Si-I, divacancy (V2), charge -1, spin 1/2, about Cs symmetry, nucleus: Si with 3 Si at 2.34 to 2.35 Å, with the most spin
functional: DD-PBE0 on HSE06 geometries
remark: the ground state is unsure; may not be the lowest state of this charge; may be spin-contaminated; not the lowest state that a search found
Voronoi atomic spin population ρ: 0.320 electrons

3C-SiC (space group F-43m), interstitial C, 3C polytype, charge 0, spin 1, about D2d symmetry, nucleus: Si with 4 C at 1.85 to 1.89 Å, 4.37 Å from the atom with the most spin, mean of 8 alike
functional: PBEsol on HSE06 geometries
remark: not a gapped ground state in this method
Voronoi atomic spin population ρ: 0.012 electrons

beta-Si3N4 (space group No. 176), Ti incorporated on the Si sublattice complexed with a N monovacancy, charge -3, spin 1, on the N site with 3 Si at a mean 1.74 Å, about Cs symmetry, nucleus: Si with 4 N at 1.67 to 1.74 Å, 4.96 Å from the atom with the most spin, mean of 2 alike
functional: PBEsol on HSE06 geometries
remark: the ground state is unsure
Voronoi atomic spin population ρ: 0.007 electrons